| crystal | symmetry | theory | remark | photon energy hν at the 1 per micron onset of direct absorption [eV] | computed offset of the absorption onset above the band gap [eV] | photon energy hν at the 10 per micron onset of direct absorption [eV] | α at 589 nm (direct transitions only) [per μm] | ideal solar cell efficiency for a 0.5 μm thick absorber with direct absorption only [%] |
|---|---|---|---|---|---|---|---|---|
| Pb2O3 | R-3 | r²SCAN shifted to the HSE06 gap | - | 3.07 | 0.42 | 3.08 | 0.00 | 3.2 |
| CaYGa$_3$O$_7$ | Cmm2 | r²SCAN shifted to the HSE06 gap | - | 4.98 | 0.03 | 5.70 | 0.00 | 0.0 |
| K2CrF5 | C2/c | r²SCAN+U shifted to the HSE06 gap | - | 6.92 | 1.63 | 8.03 | 0.00 | 0.0 |
| Cs$_3$WF$_8$ | I$\bar{4}$2m | r²SCAN+U shifted to the HSE06 gap | - | 6.70 | 3.33 | 7.38 | 0.00 | 0.0 |
| K$_4$Tb$_3$HoS$_8$ | R$\bar{3}$m | r²SCAN+rVV10 shifted to the HSE06 gap | 4f levels left out | 3.85 | 0.66 | 3.94 | 0.00 | 0.2 |
| TlHF$_2$ | I4/mcm | r²SCAN shifted to the HSE06 gap | - | 4.84 | 0.24 | 5.42 | 0.00 | 0.0 |
| LiYS$_2$ | R$\bar{3}$m | r²SCAN shifted to the HSE06 gap | - | 4.01 | 1.11 | 4.04 | 0.00 | 0.0 |
| Rb$_2$Pd$_3$PtO$_6$ | R$\bar{3}$m | r²SCAN shifted to the HSE06 gap | - | 2.96 | 0.26 | 3.78 | 0.00 | 4.3 |
| GdMoN$_3$ | C2/c | r²SCAN shifted to the HSE06 gap | - | 3.20 | 0.26 | 3.32 | 0.00 | 2.6 |
| BaGa$_2$Cl$_8$ | P2/c | r²SCAN+rVV10 shifted to the HSE06 gap | - | 6.05 | 0.14 | 6.53 | 0.00 | 0.0 |
| C9H11CuNO3 | P-1 | r²SCAN+rVV10 shifted to the HSE06 gap | - | 4.16 | 0.02 | 4.16 | 0.00 | 0.0 |
| C15H19BBr2Fe | P-1 | r²SCAN+rVV10 shifted to the HSE06 gap | - | 3.61 | 0.06 | 3.72 | 0.00 | 0.9 |
| ordered ZnI$_{0.5}$Br$_{1.5}$ | Pmm2 | r²SCAN+rVV10 shifted to the HSE06 gap | - | 3.88 | 0.87 | 5.09 | 0.00 | 0.7 |
| C$_8$H$_{11}$N$_7$O$_5$ | P$\bar{1}$ | r²SCAN+rVV10 shifted to the HSE06 gap | - | 3.45 | 0.02 | 4.25 | 0.00 | 1.4 |
| BaGaUO$_5$ | C2/c | r²SCAN+U shifted to the HSE06 gap | - | 5.29 | 1.37 | 5.55 | 0.00 | 0.0 |
| CsNaPb$_2$Cl$_6$ | R3 | r²SCAN+rVV10 shifted to the HSE06 gap | - | 3.90 | 0.07 | 4.27 | 0.00 | 0.1 |
| CaZrCl6 | P-31c | r²SCAN+rVV10 shifted to the HSE06 gap | - | 4.92 | 0.07 | 4.96 | 0.00 | 0.0 |
| CsAlP2TeS6 | C2 | r²SCAN+rVV10 shifted to the HSE06 gap | - | 3.08 | 0.21 | 3.22 | 0.00 | 3.3 |
| CaFeOS | P6$_3$mc | r²SCAN shifted to the HSE06 gap | - | 3.00 | 0.44 | 3.25 | 0.00 | 3.7 |
| CsRb2Br3 | P-3m1 | r²SCAN+rVV10 shifted to the HSE06 gap | - | 5.54 | 0.02 | 6.37 | 0.00 | 0.0 |
| Sr$_3$PrRhO$_6$ | R$\bar{3}$c | r²SCAN shifted to the HSE06 gap | 4f levels left out | 3.92 | 0.12 | 4.19 | 0.00 | 0.1 |
| Ag$_2$TiF$_8$ | P$\bar{3}$m1 | r²SCAN shifted to the HSE06 gap | - | 2.78 | 0.07 | 2.78 | 0.00 | 7.3 |
| KMnPO4 | P-1 | r²SCAN+U shifted to the HSE06 gap | - | 5.60 | 0.85 | 7.01 | 0.00 | 0.0 |
| Bi$_2$(SO$_4$)$_3$ | R$\bar{3}$c | r²SCAN shifted to the HSE06 gap with spin–orbit coupling | - | 4.22 | 0.02 | 4.71 | 0.00 | 0.0 |
| C$_{22}$H$_{18}$O$_8$Zn | C2 | r²SCAN+rVV10 shifted to the HSE06 gap | - | 3.12 | 0.01 | 3.14 | 0.00 | 3.3 |
| SrHf$_7$O$_{15}$ | P1 | r²SCAN shifted to the HSE06 gap | - | 6.12 | 0.18 | 6.51 | 0.00 | 0.0 |
| Li$_3$Cd$_2$AuO$_6$ | C2/m | r²SCAN shifted to the HSE06 gap | - | 3.51 | 0.52 | 3.76 | 0.00 | 1.2 |
| Sr$_3$(BO$_3$)$_2$ | Pnnm | r²SCAN shifted to the HSE06 gap | - | 6.10 | 0.80 | 6.52 | 0.00 | 0.0 |
| Cs(NH$_3$)NH$_2$ | Pnma | r²SCAN shifted to the HSE06 gap | - | 4.01 | 0.08 | 5.57 | 0.00 | 0.0 |
| Ra(PF$_6$)$_2$ | P1 | r²SCAN+rVV10 shifted to the HSE06 gap | - | 10.54 | 0.74 | 11.00 | 0.00 | 0.0 |
| LiTl$_2$MoCl$_6$ | R$\bar{3}$m | r²SCAN+U+rVV10 shifted to the HSE06 gap | - | 3.77 | 0.36 | 4.72 | 0.00 | 0.3 |
| C$_{14}$H$_8$O$_3$ | C2/c | r²SCAN+rVV10 shifted to the HSE06 gap | - | 2.86 | 0.04 | 2.92 | 0.00 | 6.2 |